{"formula": "tetragonal SrTiO3", "sg": "I4/mcm", "case": "Os on Ti's site, charge +1, spin 3/2, about C1 symmetry, nucleus: O with 2 Ti at 1.87 to 2.04 Å and 2 Sr at 2.69 to 2.70 Å, 4.3 Å from the atom with the most spin", "xc": "r²SCAN on HSE06 geometries", "remark": "some of the distortion may be the host's own; in a test radical the isotropic part was over 25% off the all-electron value", "isotropic part of the ¹⁷O hyperfine tensor [MHz]": -0.52, "axial component of the ¹⁷O hyperfine tensor, (A∥ − A_iso)/2 [MHz]": -0.54}
{"formula": "hexagonal La2O3", "sg": "P-3m1", "case": "Al on La's site next to Ge on La's site, charge 0, spin 1/2, about C1 symmetry, nucleus: O with 5 La at 2.46 to 2.87 Å, 2.96 Å from the atom with the most spin", "xc": "DD-PBE0 on HSE06 geometries", "remark": "this charge is never the stable one", "isotropic part of the ¹⁷O hyperfine tensor [MHz]": -18.3, "axial component of the ¹⁷O hyperfine tensor, (A∥ − A_iso)/2 [MHz]": -7.58, "¹⁷O quadrupole coupling constant [MHz]": 0.89, "atomic spin population (Voronoi partitioning) [electrons]": 0.053}
{"formula": "zircon (ZrSiO4)", "case": "F on the O site paired with an O vacancy, charge 0, spin 1/2, about Cs symmetry, nucleus: O with 1 Si at 1.63 Å and 2 Zr at 2.14 to 2.29 Å, 5.11 Å from the atom with the most spin", "xc": "DD-PBE0 on HSE06 geometries", "remark": "this charge is never the stable one", "isotropic part of the ¹⁷O hyperfine tensor [MHz]": -8.98, "axial component of the ¹⁷O hyperfine tensor, (A∥ − A_iso)/2 [MHz]": -1.04, "¹⁷O quadrupole coupling constant [MHz]": -2.88, "atomic spin population (Voronoi partitioning) [electrons]": 0.007}
{"formula": "baddeleyite (ZrO2)", "case": "Cr on the Zr site, charge -2, spin 2, about C1 symmetry, nucleus: O with 3 Zr at 2.06 to 2.15 Å, 3.32 Å from the atom with the most spin", "xc": "PBEsol on HSE06 geometries", "isotropic part of the ¹⁷O hyperfine tensor [MHz]": -1.33, "axial component of the ¹⁷O hyperfine tensor, (A∥ − A_iso)/2 [MHz]": -0.54, "¹⁷O quadrupole coupling constant [MHz]": -0.51, "atomic spin population (Voronoi partitioning) [electrons]": 0.018}
{"formula": "HfO2", "sg": "Pca21", "case": "In on Hf's site, charge 0, spin 1/2, about C1 symmetry, nucleus: O with 3 Hf at 2.05 to 2.15 Å, 4.92 Å from the atom with the most spin", "xc": "PBEsol on HSE06 geometries", "remark": "a lower, rearranged state exists; the electron may be partly the host's own", "isotropic part of the ¹⁷O hyperfine tensor [MHz]": -2.85, "axial component of the ¹⁷O hyperfine tensor, (A∥ − A_iso)/2 [MHz]": -7.76, "¹⁷O quadrupole coupling constant [MHz]": 0.79, "atomic spin population (Voronoi partitioning) [electrons]": 0.049}
{"formula": "zincblende GaAs", "case": "O on the As site paired with Se on the As site, charge +1, spin 1/2, about Cs symmetry, nucleus: O with 3 Ga at 2.01 to 2.02 Å, part of the defect, 2.98 Å from the atom with the most spin", "xc": "HSE06", "remark": "this charge is never the stable one", "isotropic part of the ¹⁷O hyperfine tensor [MHz]": -99.6, "axial component of the ¹⁷O hyperfine tensor, (A∥ − A_iso)/2 [MHz]": -7.35, "¹⁷O quadrupole coupling constant [MHz]": 6.96, "asymmetry parameter η": 0.01, "atomic spin population (Voronoi partitioning) [electrons]": 0.083, "spin-up minus spin-down s occupation in the atom's PAW sphere [electrons]": 0.011}
{"formula": "beta-Ga2O3", "sg": "C2/m", "case": "Se on the O site, charge +3, spin 1/2, on the O site with 3 Ga at a mean 1.91 Å, about C1 symmetry, nucleus: O with 3 Ga at 1.87 to 2.00 Å, 2.57 Å from the atom with the most spin", "xc": "DD-PBE0 on HSE06 geometries", "remark": "this charge is never the stable one", "isotropic part of the ¹⁷O hyperfine tensor [MHz]": -48.3, "axial component of the ¹⁷O hyperfine tensor, (A∥ − A_iso)/2 [MHz]": -23.9, "¹⁷O quadrupole coupling constant [MHz]": 3.60, "atomic spin population (Voronoi partitioning) [electrons]": 0.143}
{"formula": "alpha-Al2O3", "sg": "R-3c", "case": "La on Al's site next to interstitial O, charge -1, spin 1/2, about C1 symmetry, nucleus: O with 4 Al at 1.82 to 2.02 Å, 3.9 Å from the atom with the most spin", "xc": "DD-PBE0 on HSE06 geometries", "remark": "this charge is never the stable one", "isotropic part of the ¹⁷O hyperfine tensor [MHz]": -15.4, "axial component of the ¹⁷O hyperfine tensor, (A∥ − A_iso)/2 [MHz]": -4.02, "¹⁷O quadrupole coupling constant [MHz]": 2.20, "atomic spin population (Voronoi partitioning) [electrons]": 0.021}
{"formula": "HfZrO4", "sg": "Pc", "case": "F on O's site next to W on Hf's site, polar orthorhombic phase, Hf and Zr in alternate (001) planes, charge +1, spin 1, on the O site with 2 Hf and 1 Zr at a mean 2.11 Å, about C1 symmetry, nucleus: O with 1 W at 2.06 Å, 1 Hf at 2.15 Å and 2 Zr at 2.18 to 2.29 Å, 2.06 Å from the atom with the most spin", "xc": "DD-PBE0 on HSE06 geometries", "isotropic part of the ¹⁷O hyperfine tensor [MHz]": 0.70, "axial component of the ¹⁷O hyperfine tensor, (A∥ − A_iso)/2 [MHz]": -2.64, "¹⁷O quadrupole coupling constant [MHz]": -1.69, "atomic spin population (Voronoi partitioning) [electrons]": 0.059}
{"formula": "MgO", "sg": "Fm-3m", "case": "Ga on Mg's site next to Li on Mg's site, charge +1, spin 1/2, about Cs symmetry, nucleus: O with 6 Mg at 2.08 to 2.15 Å, 2.92 Å from the atom with the most spin, mean of 2 alike", "xc": "DD-PBE0 on HSE06 geometries", "remark": "HSE06, which gave the structure, may spread the hole too far", "isotropic part of the ¹⁷O hyperfine tensor [MHz]": -3.26, "axial component of the ¹⁷O hyperfine tensor, (A∥ − A_iso)/2 [MHz]": -6.15, "¹⁷O quadrupole coupling constant [MHz]": -0.88, "atomic spin population (Voronoi partitioning) [electrons]": 0.033}
{"formula": "HfSiO4", "sg": "I41/amd", "case": "F on O's site next to F on O's site, charge +1, spin 1/2, about C2 symmetry, nucleus: O with 1 Si at 1.63 Å and 2 Hf at 2.19 to 2.24 Å, 1.63 Å from the atom with the most spin, mean of 2 alike", "xc": "DD-PBE0 on HSE06 geometries", "remark": "this charge is never the stable one", "isotropic part of the ¹⁷O hyperfine tensor [MHz]": -38.3, "axial component of the ¹⁷O hyperfine tensor, (A∥ − A_iso)/2 [MHz]": -6.70, "atomic spin population (Voronoi partitioning) [electrons]": 0.040}
{"formula": "low quartz (SiO2)", "case": "Ga on the Si site paired with Li in an interstitial position, charge -1, spin 1/2, about C1 symmetry, nucleus: O with 1 Si at 1.58 Å, 1 Li at 1.82 Å and 1 Ga at 2.01 Å, 2.01 Å from the atom with the most spin", "xc": "PBEsol on HSE06 geometries", "remark": "this charge is never the stable one", "isotropic part of the ¹⁷O hyperfine tensor [MHz]": -37.7, "axial component of the ¹⁷O hyperfine tensor, (A∥ − A_iso)/2 [MHz]": -1.42, "¹⁷O quadrupole coupling constant [MHz]": -4.11, "atomic spin population (Voronoi partitioning) [electrons]": 0.014}
{"formula": "cubic In2O3", "case": "Ru on the In site, charge +1, spin 1, on the In site with 6 O at a mean 2.18 Å, about Ci symmetry, nucleus: O with 1 Ru at 2.05 Å and 3 In at 2.19 to 2.25 Å, 2.05 Å from the atom with the most spin, mean of 2 alike", "xc": "PBEsol on HSE06 geometries", "isotropic part of the ¹⁷O hyperfine tensor [MHz]": -0.04, "axial component of the ¹⁷O hyperfine tensor, (A∥ − A_iso)/2 [MHz]": -2.86, "¹⁷O quadrupole coupling constant [MHz]": -2.94, "atomic spin population (Voronoi partitioning) [electrons]": 0.033}
{"formula": "ZnGaInO4", "sg": "P2/m", "case": "oxygen divacancy, Ga and Zn ordered in rows, charge +1, spin 1/2, on the O site with 3 In and 1 Zn at a mean 2.12 Å and the O site with 3 In and 1 Zn at a mean 2.12 Å, about C2h symmetry, nucleus: O with 1 Ga at 1.95 Å and 3 In at 2.18 to 2.26 Å, 2.18 Å from the atom with the most spin, mean of 4 alike", "xc": "PBEsol on HSE06 geometries", "remark": "this charge is never the stable one", "isotropic part of the ¹⁷O hyperfine tensor [MHz]": -17.6, "axial component of the ¹⁷O hyperfine tensor, (A∥ − A_iso)/2 [MHz]": -3.49, "¹⁷O quadrupole coupling constant [MHz]": -1.68, "atomic spin population (Voronoi partitioning) [electrons]": 0.025}
{"formula": "sinoite (Si2N2O)", "case": "Al on the Si site paired with P on the Si site, charge -1, spin 1/2, about C1 symmetry, nucleus: O with 2 Si at 1.61 to 1.62 Å, 3.88 Å from the atom with the most spin", "xc": "DD-PBE0 on HSE06 geometries", "remark": "this charge is never the stable one", "isotropic part of the ¹⁷O hyperfine tensor [MHz]": -7.66, "axial component of the ¹⁷O hyperfine tensor, (A∥ − A_iso)/2 [MHz]": -0.71, "¹⁷O quadrupole coupling constant [MHz]": -5.28, "atomic spin population (Voronoi partitioning) [electrons]": 0.006}
{"formula": "α-quartz GeO2", "sg": "P3121", "case": "Al on Ge's site next to Al on Ge's site, charge -1, spin 1/2, about C1 symmetry, nucleus: O with 1 Ge at 1.70 Å and 1 Al at 1.72 Å, 2.88 Å from the atom with the most spin", "xc": "DD-PBE0 on HSE06 geometries", "isotropic part of the ¹⁷O hyperfine tensor [MHz]": -0.70, "axial component of the ¹⁷O hyperfine tensor, (A∥ − A_iso)/2 [MHz]": -4.02, "¹⁷O quadrupole coupling constant [MHz]": -6.24, "atomic spin population (Voronoi partitioning) [electrons]": 0.020}
{"formula": "wurtzite ZnO", "sg": "P6_3mc", "case": "Li on the Zn site paired with S on the O site, charge 0, spin 1/2, about Cs symmetry, nucleus: O with 1 Li at 1.88 Å and 3 Zn at 1.94 to 1.95 Å, 3.17 Å from the atom with the most spin", "xc": "HSE06", "remark": "this charge is never the stable one", "isotropic part of the ¹⁷O hyperfine tensor [MHz]": -12.3, "axial component of the ¹⁷O hyperfine tensor, (A∥ − A_iso)/2 [MHz]": -10.7, "¹⁷O quadrupole coupling constant [MHz]": 2.69, "asymmetry parameter η": 0.38, "atomic spin population (Voronoi partitioning) [electrons]": 0.063, "spin-up minus spin-down s occupation in the atom's PAW sphere [electrons]": 0.002}
{"formula": "cubic Y2O3", "case": "Sn on the Y site, charge -2, spin 1/2, on the Y site with 6 O at a mean 2.28 Å, about C3 symmetry, nucleus: O with 4 Y at 2.26 to 2.32 Å, 4.64 Å from the atom with the most spin, mean of 3 alike", "xc": "DD-PBE0 on HSE06 geometries", "remark": "this charge is never the stable one", "isotropic part of the ¹⁷O hyperfine tensor [MHz]": -0.86, "axial component of the ¹⁷O hyperfine tensor, (A∥ − A_iso)/2 [MHz]": -0.20, "¹⁷O quadrupole coupling constant [MHz]": -0.82, "atomic spin population (Voronoi partitioning) [electrons]": 0.002}